Calculations on the (11-20) surface of Nb4InB2P (space group P-6m2) (4.9 Å film) with HSE06 (remark: doubtful: it includes the strain energy of another functional's geometry) yield an E_surf of 2.8 J m-2.
Calculations on the (110) face of Sn₃Se₄ (space group C2/m) (slab thickness = 11.5 Å) with r2SCAN yield an E_surf of 0.2 J m-2.
With r2SCAN, we obtain for the (001) face of CrHf₂N₃ (space group Immm) (slab thickness = 9.2 Å) an E_surf of 2.8 J m-2.
With r2SCAN, we obtain for the (100) face of CuBaAs (space group I4₁md) (slab thickness = 4.4 Å) an E_surf of 0.7 J m-2.